Simulation summary

Compound; Space group; Case; Method; Result
orthorhombic NbRu4CuAl4; Amm2; (010) surface, 4.2 Å slab; PBEsol; electronic density of states near the Fermi level (within about 0.2 eV) 0.770 states/eV per atom
monoclinic PdAu6In2; C2/m; (010) surface, 6.2 Å slab; r2SCAN; γ_surf 1.0 J/m²